DFT results

Na3As-type Na3Sb by PBE+D3 => formation energy -0.45 eV/atom [observed: formation enthalpy = -197.6 kJ/mol]